fluorite-type Ga2Pt by PBE+SOC => DOS within ~0.2 eV of EF 0.425 states/eV per atom, Fermi velocity averaged over the Fermi surface 9.341 10⁵ m/s
ZnTi2N2 (P4mm, tetragonal), pressurized to 10 GPa by GGA-PBEsol => volume 13 Å3/atom
NbTi3Si4 (Pmmm) by r²SCAN => DOS within ~0.2 eV of EF 0.579 states/eV per atom
bcc iron (Im-3m, cubic), uniaxial strain ∥ [001]: +1.2% by PET-OMat-S (machine-learned potential) => ΔE vs. the undeformed cell 0.726 meV/atom, uniaxial stress σ (positive in tension) 1.717 GPa
L21 AlCu2Mn by PET-OMat-S (machine-learned potential) (remark: without LO-TO splitting) => top zone-centre optical mode 276 cm-1
hexagonal sodium antimonide by GGA-PBE => calculated smallest direct gap 0.453 eV; vs observed: band gap = 1.1 eV (hexagonal, n-type photocathode)
Hf3ZrSi4 (Cmc2_1, orthorhombic) by MACE-MPA-0 (machine-learned potential) => formation energy -0.9 eV atom⁻¹
delta-yttrium dihydride (Fm-3m, cubic) by TPSS => calculated band gap 0.0 eV
V3TiO6 (R3, rhombohedral), biaxially strained by +0.5% in the (0001) plane by GGA-PBEsol => lattice constant a 4.913 angstrom, unit-cell parameter c 13.96 angstrom, D_calc 5.065 g/cm^3, average nearest-neighbour interatomic distance 1.953 angstrom, shortest bond length from Ti to its first coordination sphere 1.942 angstrom, largest Ti–ligand distance in the first coordination shell 2.058 angstrom
tungsten disulphide, 2D form, +2% equibiaxial in-plane strain by GGA-PBEsol => ionization energy 5.5 eV
Ge9Si (R3m, rhombohedral) by GGA-PBEsol => formation energy 0.0 eV atom⁻¹
NbHfO4 (P-4m2, tetragonal), pressurized to 15 GPa by r²SCAN => DOS within ~0.2 eV of EF 0.661 states/eV per atom